Simulation summary

MACE-MPA-0 (machine-learned potential) run on cubic MnCr2Zr in F-43m, No. 216 finished: lowest Γ-point phonon frequency excluding acoustic modes (imaginary reported as negative) = 166.1 cm⁻¹